DFT results

Si2CGe [P3m1], P substituting for Ge, 1 in 9
functional: r2SCAN meta-GGA
lattice constant a: 3.449 Å
lattice constant c: 5.863 Å
mean distance from the doped site to its 4 nearest neighbours: 2.243 Å
change in volume per atom: -0.663 %

HfNbCN [R3m], Ti substituting for Hf, 1 in 7
functional: MACE-MPA-0 (machine-learned potential)
substitution energy: 0.30 eV